Formula & Symmetry & System & Functional & Result \\
\hline
GeSiSn & P-3m1 & substitutional phosphorus on the silicon site (P$_{\mathrm{Si}}$), 12.5% P & DFT-PBEsol & density of states within about 0.4 eV of the Fermi level 0.155 states/eV per atom \\
ordered Hf$_{0.5}$Ti$_{0.5}$N & P-6m2 & (11-20) surface plane, 9.2 Å film & DFT-PBEsol & work function 3.3 eV \\
hcp Ag & P63/mmc & (0001) surface, 12.0 Å film & DFT (r2SCAN) & density of states within about 0.2 eV of the Fermi level 0.282 states/eV per atom \\
CHf$_{4}$N$_{3}$ & Cmmm & neutral vacancy on the nitrogen sublattice (V$_{\mathrm{N}}$) (site 1 of 2), 32-atom cell, from the pure elements & DFT-PBEsol & defect formation energy 3.3 eV \\